Task: estimate the r2SCAN+rVV10 result for zirconium titanium fluoride (ZrTi₃F₈) (space group R3m) (remark: doubtful: it includes the strain energy of another functional's geometry).
Answer: energy of mixing from TiF2 and ZrF2 in the R3m structure 12.69 meV/atom

Q: What does RPA@r2SCAN give for zirconium titanium fluoride (ZrTiF₄) (space group Pm)?
A: The energy of mixing from TiF2 and ZrF2 in the R3m structure is 5.679 meV/atom.